DFT results

hexagonal-diamond germanium(10-11) (space group P6_3/mmc), top layer a half-occupied layer of Ge, then Ge by r²SCAN -> E_vac − EF 4.53 eV [measured: Ge (Fd-3m): work function 4.62 eV (photoelectric threshold)]